Calculated properties

compound & symmetry & system & functional & remark & result \\
\hline
BaSn2O3 & C2/c, #15 & K-on-Ba substitution & HSE & - & acceptor ionization energy (0/-1) 0.04 eV; acceptor level (0/-1) below E_c 1.69 eV \\
hexagonal boron nitride & - & complex formed by a Be-on-B substitution and antisite B on the N sublattice & r²SCAN & - & acceptor ionization energy (0/-1) 2.43 eV; double acceptor level (-1/-2) above E_v 3.79 eV \\
CaZnPI & R-3m, #166 & - & HSE & - & calculated E_g (1L) 1.96 eV \\
Cs2MnVS4 & Fddd, #70 & - & r²SCAN+rVV10 & - & nearest-neighbour bond length d(V–S) 2.21 angstrom; nearest-neighbour bond length d(Mn–S) 2.36 angstrom; nearest-neighbour bond length d(Cs–S) 3.52 angstrom \\
Ti6ON2(0001) surface & P-31m, #162 & top layer 3 Ti, then ON2 & r²SCAN & - & work function Φ 4.86 eV \\
sinoite (disilicon dinitride oxide) & - & complex formed by an interstitial H atom and a P-on-Si substitution & HSE & P_Si–H_i(+2) is lower with its parts further apart & transition level (+2/0) above E_v 2.61 eV; transition level (+2/0) below E_c 4.00 eV \\
bixbyite indium oxide & - & complex formed by a N-on-O substitution and a Mg-on-In substitution & r²SCAN & the host may rearrange around Mg_In–N_O(+4) & pairing energy (> 0 is attractive) for Mg(In)^0 + N(O)^+4 → (Mg(In)–N(O))^+4 2.11 eV \\
Zn2Sn2As3P & C2 & Sn and Zn on each other's sites, charge: 0 & r²SCAN+rVV10 & - & close anti-site pair energy 0.68 eV \\